Simulation summary

Crystal & Space group & Case & Functional & Remark & Result \\
\hline
La$_{2}$Au$_{4}$Ag$_{3}$ & #69 & (001) face, film thickness 14.5 Å & HSE12 & - & calculated E$_{gap}$ 0.00 eV \\
Pd$_{2}$In$_{3}$ & #164 & palladium-site niobium, 8.33% Nb doping & r²SCAN-L & - & near-Fermi-level density of states (DOS, window half-width ≈ 0.4 eV) 0.386 states/eV per atom \\
cubic CaSiO3 perovskite & Pm-3m & Ce substituting for Ca, 1 in 8 & GGA-PBEsol & - & substitution energy E$_{sub}$ 2.39 eV \\
ordered HfTaSeTe$_{0.5}$S$_{2.5}$ & #8 & - & r²SCAN+rVV10 & - & average distance from Te to its 3 nearest neighbors 2.828 Å; average distance from S to its 3 nearest neighbors 2.504 Å \\
Rh$_{4}$CoNi$_{5}$ & #12 & - & LDA & - & calculated E$_{gap}$ 0.00 eV \\
Ca$_{5}$Ag$_{4}$Zn & - & (101) slab, thickness ≈ 7 Å, indexed as {510} in the underlying cubic cell & HISS+SOC & - & E$_{vac}$ − E$_{F}$ 3.18 eV \\
ordered Ga$_{0.25}$Al$_{0.75}$N & #115 & neutral nitrogen vacancy (next to 2 Al and 2 Ga), 32-atom simulation cell, with respect to the elemental phases & HSE & doubtful: it includes the strain energy of another functional's geometry & formation energy E$_{f}$ 5.03 eV \\
MgGaAlO$_{4}$ & #12 & gallium-site germanium, 1 in every 6 substituted & MACE-MPA-0+D3(BJ) (machine-learned potential) & - & substitution energy E$_{sub}$ 1.71 eV \\
ordered Cs$_{0.5}$Rb$_{0.5}$SbS$_{2}$ & #5 & (100) face, film thickness 15.8 Å & HSE & - & electron affinity (EA) 2.12 eV \\
Mn2GeI6 & P-31m & - & rVV10 & not the ground state & average volume per atom 34.6 Å³/atom \\
FeZn2Al4Ga2 & Amm2 & - & MS-B86bl & doubtful: it includes the strain energy of another functional's geometry & mixing energy relative to FeZn$_{2}$Al$_{6}$ and FeZn$_{2}$Ga$_{6}$ in the P-62m structure -11.88 meV/atom \\
EuI$_{2}$ & #62 & (100) face, film thickness 12.1 Å & r²SCAN & - & net spin moment 2.33 μ_B/atom \\
GaAlP2 & P3m1 & - & r²SCAN & - & cell parameter a 3.852 Å; lattice parameter c 6.345 Å \\
La$_{6}$Co$_{2}$Pd & #162 & (11-20) face, film thickness 3.5 Å & r²SCAN+rVV10 & - & E$_{vac}$ − E$_{F}$ 2.76 eV \\
ordered In$_{0.2}$Ga$_{0.2}$Al$_{0.6}$P & #160 & (11-20) face, film thickness 5.9 Å & HSE03 & - & calculated E$_{gap}$ 1.04 eV \\
Ti$_{2}$C & #141 & titanium-site sodium, 1 in every 16 substituted & GGA-PBEsol & - & substitution energy E$_{sub}$ 4.20 eV \\
ZrTi2PdNi3P4 & Pm & - & SevenNet-l3i5 (machine-learned potential) & - & average volume per atom 14.3 Å³/atom \\
ThCr2Si2-type SrRh$_{2}$As$_{2}$ & - & (101) face, film thickness 15.2 Å & r²SCAN & - & E$_{vac}$ − E$_{F}$ 4.23 eV \\
Pd$_{5}$BiAs & #123 & neutral bismuth on the palladium site (11-fold site), 28-atom simulation cell, with respect to the elemental phases & HSE & doubtful: it includes the strain energy of another functional's geometry & formation energy E$_{f}$ 2.09 eV \\
TaGa2Al & I4/mmm & (100) surface, 15.2 Å film & r²SCAN+SOC & - & E$_{vac}$ − E$_{F}$ 4.31 eV \\
TaWC & #164 & - & WC & - & near-Fermi-level density of states (DOS, window half-width ≈ 0.4 eV) 0.350 states/eV per atom \\
filled β-Mn-type Mo$_{3}$Ni$_{2}$N & - & - & GGA-PBEsol & - & formation enthalpy -0.36 eV/atom \\
montroydite (HgO) & Pnma & Ge substituting for Hg, 1 in 16 & r²SCAN & doubtful: it includes the strain energy of another functional's geometry & substitution energy E$_{sub}$ -1.65 eV \\
ordered In$_{0.875}$Al$_{0.125}$ & #225 & neutral aluminum vacancy, 32-atom simulation cell & r²SCAN+SOC & doubtful & near-Fermi-level density of states (DOS, window half-width ≈ 0.4 eV) 0.527 states/eV per atom \\